- Pd3Si [Pm-3m], on the lattice of Ni3Si: SCAN theoretical band gap 0.00 eV
- CdSSeSr [R3m, No. 160]: GGA-PBEsol (remark: without LO-TO splitting) highest zone-center phonon frequency 217 cm-1
- Na₂SSe₃SnZn [Cm, No. 8]: GGA-PBEsol volume 27.2 Å³/atom
- AsSbSiZn [I2₁2₁2₁, No. 24]: GGA-PBEsol longitudinal speed of sound in a polycrystal 4.754 km/s, transverse speed of sound in a polycrystal 2.708 km/s, elastic Debye temperature 310.3 K
- AlBiO₃ [R3̄c, No. 167]: GGA-PBEsol density 8.796 g/cm³, mean distance to the nearest neighbour 2.003 Å, lattice constant a 5.361 Å, lattice constant c 12.93 Å, mean distance from the Bi site to its 12 nearest neighbours 2.675 Å; vs expt.: AlBiO3 (perovskite, R3c): density 8.201 g/cm³ (from unit-cell volume)
- In₂N₇Sc₂Y₃ [R3m, No. 160]: PET-OMat-S (machine-learned potential) lowest optical phonon at the zone centre (negative if imaginary) 56.02 cm⁻¹, mean lattice thermal conductivity at 300 K 5.655 W/(m K), lattice thermal conductivity across the c axis at 300 K 6.711 W/(m K), lattice thermal conductivity along the c axis at 300 K 3.541 W/(m K), mean lattice thermal conductivity at 300 K with a single isotope of each element 5.657 W/(m K)
- O₆Pd₂Zr [P3̄1m, No. 162], -1% [11̄00] uniaxial strain: SevenNet-l3i5 (machine-learned potential) energy relative to the unstrained cell 0.688 meV/atom, uniaxial stress, positive in tension -1.843 GPa
- NaCdIrH6 [F-43m]: HSE (remark: without LO-TO splitting) highest zone-center phonon frequency 2146 cm-1